Calculated properties

[r2SCAN+rVV10] α-cristobalite SiO2(101) with 4.9 single silanols per nm², gain peak (mostly the O-H stretch of OH bonded to Si) in the infrared difference spectrum (after less before, reacting groups only, field normal to the surface, 20 cm-1 line width) of the step O-H* + Hf(OMe)4 → O-Hf(OMe)3* + MeOH, 1.6 nm² cell (remark: not checked against measurements; the product may have lower forms): per-cell gain in infrared absorption intensity, given as that of one equally tall line = 7.1 km/mol
[r2SCAN+rVV10] Si(100)-(2×1):H,NH2 (one of each per dimer, NH2 at the same end of every dimer in a row), gain peak (mostly the scissor of NH2 bonded to Si) in the infrared difference spectrum (after less before, reacting groups only, field normal to the surface, 20 cm-1 line width) of the step N-H* + MoO2Cl2 → N-MoO2Cl* + HCl, 1.2 nm² cell (remark: not checked against measurements; this method's intensities are noisy on Si and Ge, and weak ones by twofold or more; the product may have lower forms): per-cell gain in infrared absorption intensity, given as that of one equally tall line = 5.3 km/mol